Computed values

HSE06 + spin-orbit coupling gives electrons in Ba2BN2F (Pnma) a Seebeck coefficient at 600 K and a carrier concentration of 1e+18 cm⁻³ of -654 μV K⁻¹, a Seebeck coefficient at 600 K and a carrier concentration of 1e+19 cm⁻³ of -457 μV K⁻¹, a Seebeck coefficient at 600 K and a carrier concentration of 1e+20 cm⁻³ of -270 μV K⁻¹ and a Seebeck coefficient at 600 K and a carrier concentration of 1e+21 cm⁻³ of -110 μV K⁻¹.
r2SCAN + spin-orbit coupling gives n-type conduction in Ag1 O4 Pd1 Rh1 (No. 74) (remark: The undoped crystal's own electrons and holes change the coefficient by 10 μV/K or more up to 10¹⁸ per cm³ at 300 K, up to 10¹⁹ at 600 K and up to 10²⁰ at 900 K, and the second set's often at heavier doping and lower temperature too. Those values hang on the gap, and on giving electrons and holes the same relaxation time. r2SCAN usually makes a gap too narrow. HSE06 gives these bands a gap of 1.21 eV) a Seebeck coefficient at 600 K and a carrier concentration of 1e+18 cm⁻³ of -182 μV K⁻¹, a Seebeck coefficient at 600 K and a carrier concentration of 1e+19 cm⁻³ of -228 μV K⁻¹, a Seebeck coefficient at 600 K and a carrier concentration of 1e+20 cm⁻³ of -246 μV K⁻¹ and a Seebeck coefficient at 600 K and a carrier concentration of 1e+21 cm⁻³ of -117 μV K⁻¹.
HSE06 + spin-orbit coupling predicts that n-type conduction in Cu2 In2 Mg1 S5 (No. 8) has a Seebeck coefficient at 600 K and a carrier concentration of 1e+18 cm⁻³ of -373 μV K⁻¹, a Seebeck coefficient at 600 K and a carrier concentration of 1e+19 cm⁻³ of -187 μV K⁻¹ and a Seebeck coefficient at 600 K and a carrier concentration of 1e+20 cm⁻³ of -61 μV K⁻¹.
HSE06 + spin-orbit coupling predicts that n-type conduction in O6 S2 Sn1 (No. 14) has a Seebeck coefficient at 600 K and a carrier concentration of 1e+18 cm⁻³ of -632 μV K⁻¹, a Seebeck coefficient at 600 K and a carrier concentration of 1e+19 cm⁻³ of -434 μV K⁻¹, a Seebeck coefficient at 600 K and a carrier concentration of 1e+20 cm⁻³ of -242 μV K⁻¹ and a Seebeck coefficient at 600 K and a carrier concentration of 1e+21 cm⁻³ of -86 μV K⁻¹.
r2SCAN + spin-orbit coupling gives free holes in Ca1 H4 O8 P2 (No. 2) (remark: The holes are so heavy that they may hop rather than move in bands, which the calculation assumes) a Seebeck coefficient at 600 K and a carrier concentration of 1e+18 cm⁻³ of 816 μV K⁻¹, a Seebeck coefficient at 600 K and a carrier concentration of 1e+19 cm⁻³ of 617 μV K⁻¹, a Seebeck coefficient at 600 K and a carrier concentration of 1e+20 cm⁻³ of 419 μV K⁻¹ and a Seebeck coefficient at 600 K and a carrier concentration of 1e+21 cm⁻³ of 222 μV K⁻¹.
r2SCAN + spin-orbit coupling gives free holes in As2 Mg1 O6 (No. 162) a Seebeck coefficient at 600 K and a carrier concentration of 1e+18 cm⁻³ of 879 μV K⁻¹, a Seebeck coefficient at 600 K and a carrier concentration of 1e+19 cm⁻³ of 681 μV K⁻¹, a Seebeck coefficient at 600 K and a carrier concentration of 1e+20 cm⁻³ of 483 μV K⁻¹ and a Seebeck coefficient at 600 K and a carrier concentration of 1e+21 cm⁻³ of 286 μV K⁻¹.
r2SCAN + spin-orbit coupling predicts that free holes in Ga3 Ge2 O14 Pb3 Sb1 (No. 150) has a Seebeck coefficient at 600 K and a carrier concentration of 1e+18 cm⁻³ of 699 μV K⁻¹, a Seebeck coefficient at 600 K and a carrier concentration of 1e+19 cm⁻³ of 500 μV K⁻¹, a Seebeck coefficient at 600 K and a carrier concentration of 1e+20 cm⁻³ of 303 μV K⁻¹ and a Seebeck coefficient at 600 K and a carrier concentration of 1e+21 cm⁻³ of 115 μV K⁻¹.
HSE06 + spin-orbit coupling gives n-type conduction in Cd1 S2 Zn1 (No. 33) a Seebeck coefficient at 600 K and a carrier concentration of 1e+18 cm⁻³ of -372 μV K⁻¹, a Seebeck coefficient at 600 K and a carrier concentration of 1e+19 cm⁻³ of -185 μV K⁻¹ and a Seebeck coefficient at 600 K and a carrier concentration of 1e+20 cm⁻³ of -58 μV K⁻¹.
HSE06 + spin-orbit coupling gives n-type conduction in stannite Ag2CdSnSe4 a Seebeck coefficient at 600 K and a carrier concentration of 1e+18 cm⁻³ of -290 μV K⁻¹, a Seebeck coefficient at 600 K and a carrier concentration of 1e+19 cm⁻³ of -126 μV K⁻¹ and a Seebeck coefficient at 600 K and a carrier concentration of 1e+20 cm⁻³ of -43 μV K⁻¹.
HSE06 + spin-orbit coupling gives free holes in O6 Si2 Ti1 (No. 15) a Seebeck coefficient at 600 K and a carrier concentration of 1e+18 cm⁻³ of 746 μV K⁻¹, a Seebeck coefficient at 600 K and a carrier concentration of 1e+19 cm⁻³ of 547 μV K⁻¹, a Seebeck coefficient at 600 K and a carrier concentration of 1e+20 cm⁻³ of 349 μV K⁻¹ and a Seebeck coefficient at 600 K and a carrier concentration of 1e+21 cm⁻³ of 157 μV K⁻¹.
HSE06 + spin-orbit coupling gives n-type conduction in Al1 Cu1 Se4 Sn1 (No. 82) a Seebeck coefficient at 600 K and a carrier concentration of 1e+18 cm⁻³ of -431 μV K⁻¹, a Seebeck coefficient at 600 K and a carrier concentration of 1e+19 cm⁻³ of -252 μV K⁻¹, a Seebeck coefficient at 600 K and a carrier concentration of 1e+20 cm⁻³ of -151 μV K⁻¹ and a Seebeck coefficient at 600 K and a carrier concentration of 1e+21 cm⁻³ of -69 μV K⁻¹.
HSE06 + spin-orbit coupling gives free holes in Ag1 F6 In1 Zn1 (No. 163) (remark: The holes are so heavy that they may hop rather than move in bands, which the calculation assumes) a Seebeck coefficient at 600 K and a carrier concentration of 1e+18 cm⁻³ of 842 μV K⁻¹, a Seebeck coefficient at 600 K and a carrier concentration of 1e+19 cm⁻³ of 643 μV K⁻¹, a Seebeck coefficient at 600 K and a carrier concentration of 1e+20 cm⁻³ of 445 μV K⁻¹ and a Seebeck coefficient at 600 K and a carrier concentration of 1e+21 cm⁻³ of 246 μV K⁻¹.